Calculated properties

r²SCAN gives the (100) surface of IrB in Pnma (11.5 Å film) a work function φ of 4.63 eV.
HSE06 gives the (010) surface of HfRhSi in Pnma (7.8 Å film) a work function φ of 4.44 eV.
GGA-PBEsol predicts that the (101) surface of TaNbC2 in I41/amd (11.9 Å film) has a work function φ of 3.82 eV.
LDA gives the (110) surface of Zr2InAl in P4/mmm (4.3 Å film) a work function φ of 3.91 eV.
HSE06 predicts that a slab model of the (001) surface of MnAl2Ge (about 8 Å thick (on the ordered crystal's own axes)) (remark: doubtful) has a work function φ of 4.20 eV.
HSE06 gives the (010) surface of Nb2IrPdSi2 in Pmc21 (14.6 Å film) a work function φ of 4.48 eV.
GGA-PBEsol gives a slab model of the (110) surface of HfCu2In (about 9 Å thick) a work function φ of 4.59 eV.
r²SCAN gives the (010) surface of Hf3TaNb2C6 in C2/m (4.8 Å film) a work function φ of 3.74 eV.
HISS predicts that the (110) surface of BaIn3Bi2 in C2/m (15.9 Å film) has a work function φ of 3.52 eV.
r²SCAN gives the (110) surface plane of cubic CoPtZn2 in Fm-3m, #225 (8.3 Å film) a work function φ of 4.65 eV.
BEEF-vdW predicts that the (001) surface of Y2Ge3 in Immm (12.5 Å film) has a work function φ of 2.55 eV.
r²SCAN+SOC gives the (10-10) surface of Y3Ag2Al in P-3m1 (17.5 Å film) a work function φ of 2.97 eV.
BEEF-vdW predicts that the (11-20) surface plane of rhombohedral CoCu5Sn6 in R-3, #148 (3.5 Å film) (remark: doubtful) has a work function φ of 4.46 eV.
r²SCAN predicts that the (110) surface of AuInSb in F-43m (4.7 Å film) has a work function φ of 4.54 eV.
HISS predicts that the (10-10) surface plane of hexagonal WCr2 in P6_3/mmc, #194 (8.2 Å film) has a work function φ of 4.67 eV.
GGA-PBEsol predicts that the (010) surface plane of monoclinic Y2RhSn in P2_1/m, #11 (5.8 Å film) has a work function φ of 3.38 eV.